Simulation summary

Pt₁₀RhIr (C2/m, monoclinic), under biaxial strain of +4.5% in the (001) plane / PBEsol / lowest optical phonon at the zone centre (negative if imaginary) 68.28 cm⁻¹
Al₄W₂Nb₅Ti (I4mm, tetragonal), shear strain of +2.4% between the [110] and [001] directions / MACE-MPA-0 (machine-learned potential) (remark: doubtful: the cells may differ in a second way, such as a distortion that only some of them made, so their differences needn't come from the stated change) / lowest optical phonon at the zone centre (negative if imaginary) -38.69 cm⁻¹
Hf₂Ge (I4/mcm, tetragonal), shear strain of +1.5% between the [001] and [110] directions / PBEsol / lowest optical phonon at the zone centre (negative if imaginary) 94.49 cm⁻¹
silicon(IV) fluoride (SiF₄) (I-43m, cubic), at p = 6 GPa / rVV10 / lowest optical phonon at the zone centre (negative if imaginary) 204.4 cm⁻¹